DFT results

Li$_3$PTeSe$_3$ (space group #8), +1.5% biaxial strain in the (100) plane by GGA-PBEsol (remark: without LO-TO splitting) -> top optical phonon 416 cm-1